Computed values

| Formula | System | Theory | Remark | ΔE_des of the etch product [eV] |
|---|---|---|---|---|
| adatom on Ru(0001) | reaction Ru(acac)* → Ru(acac)(g) at the added Ru atom (originally bonded to 3 Ru), A = 1.57 nm² per surface cell | rev-vdW-DF2//r2SCAN+rVV10 | not checked against measurements; another spin state is close in energy; its electronic state is in doubt | 5.11 |
| a-HfO2 surface, F surface density 6.7 nm⁻² | reaction Hf(HCOO)* + 3 F* → Hf vacancy + HfF3(HCOO)(g) at a top Hf atom (originally bonded to 5 F and 1 O), A = 1.19 nm² per surface cell | rev-vdW-DF2//r2SCAN+rVV10 | not checked against measurements; one patch of a glass that a learned potential made; the surface is metastable, as it has a lower form | 3.78 |
| (100) LiF | reaction Li(NMe3)* + F* → Li vacancy + LiF(NMe3)(g) at a top Li atom (originally bonded to 5 F), A = 1.18 nm² per surface cell | r2SCAN+rVV10 | not checked against measurements | 3.87 |
| fluorinated ZnO(10-10) in the wurtzite structure, 11.9×10¹⁴ F/cm² | reaction Zn(py)* + 2 F* → Zn vacancy + ZnF2(py)(g) (py = pyridine) at a top Zn atom (originally bonded to 4 F and 1 O), A = 1.34 nm² per surface cell | ωB97M-V//r2SCAN+rVV10 | not checked against measurements; a state may be metastable; the surface is metastable, as it has a lower form | 2.84 |
| alpha-PdCl2(110) | reaction Pd(acac)* + Cl* → Pd vacancy + PdCl(acac)(g) at a top Pd atom (originally bonded to 4 Cl), A = 1.55 nm² per surface cell | rev-vdW-DF2//r2SCAN+rVV10 | not checked against measurements; a state may be metastable | 3.09 |
| (100) surface of β-ZrF4 | reaction Zr(NH2)2* + 2 F* → Zr vacancy + ZrF2(NH2)2(g) at a top Zr atom (originally bonded to 6 F), A = 1.54 nm² per surface cell | HSE06-D3(BJ)//r2SCAN+rVV10 | not checked against measurements; a state may be metastable | 3.89 |
| amorphous GaF3 | reaction Ga(hfac)2* + F* → Ga vacancy + GaF(hfac)2(g) at a top Ga atom (originally bonded to 5 F), 1.39 nm² cell | ωB97M-V//r2SCAN+rVV10 | not checked against measurements; crowded by its periodic images; one site of one small amorphous model | 2.71 |
| clean bixbyite In2O3(111) | reaction In(HCOO)3* + 3 H* (on O) → In vacancy holding 3 H + In(HCOO)3(g) at a top In atom (originally bonded to 5 O), A = 1.78 nm² per surface cell | ωB97M-V//r2SCAN+rVV10 | not checked against measurements; a state may be metastable; the last uptake includes an O atom's return to its site | 3.98 |